{"formula": "orthorhombic GaAlAsSb", "sg": "Pmc2₁", "xc": "PET-OMAD-S (machine-learned potential)", "formation enthalpy [eV/atom]": -0.22}
{"formula": "ZrNi4Sn", "sg": "F-43m", "xc": "PBEsol", "formation enthalpy [eV/atom]": -0.43}
{"formula": "tetragonal GaAl₂P₂As", "sg": "I-4m2", "xc": "PBEsol+D3(BJ)", "formation enthalpy [eV/atom]": -0.40}
{"formula": "rhombohedral AgAsSe₂", "sg": "R3m", "experiment": "AgAsSe2 (phase not stated): formation enthalpy -54.4 kJ/mol (298 K, EMF)", "xc": "LAK", "formation enthalpy [eV/atom]": 0.00}
{"formula": "cubic Pt₇Al", "sg": "Fm-3m", "xc": "PBEsol", "formation enthalpy [eV/atom]": -0.35}
{"formula": "monoclinic Y₃In₃Bi₂O₁₄", "sg": "C2", "xc": "r2SCAN", "formation enthalpy [eV/atom]": -2.21}
{"formula": "tetragonal TaPtZn₂", "sg": "P4mm", "xc": "PET-OMat-S (machine-learned potential)", "formation enthalpy [eV/atom]": -0.32}
{"formula": "NaAg3HfS4", "sg": "P-43m", "xc": "PBEsol", "formation enthalpy [eV/atom]": -0.77}
{"formula": "orthorhombic Zr₂Ni₂Sn", "sg": "Cmmm", "xc": "MACE-MPA-0 (machine-learned potential)", "formation enthalpy [eV/atom]": -0.55}
{"formula": "cubic KNa₂P", "sg": "Fm-3m", "xc": "PET-OMat-S+D3(BJ) (machine-learned potential)", "formation enthalpy [eV/atom]": -0.35}
{"formula": "tetragonal PdAg₃", "sg": "I4/mmm", "xc": "PET-OMat-S (machine-learned potential)", "formation enthalpy [eV/atom]": -0.07}
{"formula": "trigonal BAl₂P₂As", "sg": "P3m1", "xc": "HSE06", "remark": "doubtful: it includes the strain energy of another functional's geometry", "formation enthalpy [eV/atom]": -0.29}
{"formula": "Ca2PdO4", "sg": "Cmmm", "xc": "RPA@r2SCAN", "formation enthalpy [eV/atom]": -2.11}
{"formula": "trigonal TiReS₂Te₂", "sg": "P3m1", "xc": "LDA", "remark": "doubtful: it includes the strain energy of another functional's geometry", "formation enthalpy [eV/atom]": -0.53}
{"formula": "scheelite-type lanthanum arsenate", "experiment": "LaAsO4 (P21/c): formation enthalpy -1556.9 kJ/mol (298 K)", "xc": "r2SCAN", "formation enthalpy [eV/atom]": -2.60}
{"formula": "orthorhombic Mg₅Ag₃", "sg": "Cmmm", "xc": "PBEsol", "formation enthalpy [eV/atom]": -0.18}
{"formula": "rhombohedral CdAl₄Sb₄Te", "sg": "R3m", "xc": "r2SCAN", "formation enthalpy [eV/atom]": -0.32}
{"formula": "tetragonal Mg₂CdZnSe₄", "sg": "I-42m", "xc": "r2SCAN+rVV10", "remark": "doubtful: it includes the strain energy of another functional's geometry", "formation enthalpy [eV/atom]": -1.10}
{"formula": "CaTiPt2In", "sg": "I-4m2", "xc": "HSE06", "formation enthalpy [eV/atom]": -0.79}
{"formula": "rhombohedral Ba₂SrB₂O₆", "sg": "R-3m", "xc": "PBEsol", "formation enthalpy [eV/atom]": -2.88}
{"formula": "BaAlGaSe4", "sg": "Ama2", "xc": "SOGGA11", "formation enthalpy [eV/atom]": -1.18}
{"formula": "orthorhombic Hg₂Cd₂SeTe₃", "sg": "Fmm2", "xc": "LDA", "remark": "doubtful: it includes the strain energy of another functional's geometry", "formation enthalpy [eV/atom]": -0.25}
{"formula": "tetragonal Mg₃RhCu₂", "sg": "P4/mmm", "xc": "optB88-vdW", "formation enthalpy [eV/atom]": -0.28}
{"formula": "hexagonal Mo₄SiC₂P", "sg": "P-6m2", "xc": "SCAN", "remark": "doubtful: it includes the strain energy of another functional's geometry", "formation enthalpy [eV/atom]": -0.10}